Computed values

Task: estimate the optB88-vdW//rev-vdW-DF2 result for the dissociation of adsorbed CH$_{3}$CHC into adsorbed CH$_{2}$CHC and H on Rh(211) (remark: the same calculation in rev-vdW-DF2 missed its lab check).
Answer: activation energy from the adsorbed reactant 0.30 eV

Task: estimate the rev-vdW-DF2 result for the dissociation of adsorbed C$_{2}$H$_{6}$ into adsorbed C$_{2}$H$_{5}$ and H on Ru(0001) (remark: this method missed its lab check).
Answer: activation energy from the adsorbed reactant 0.60 eV and E$_{TS}$ relative to the gas-phase reactant 0.33 eV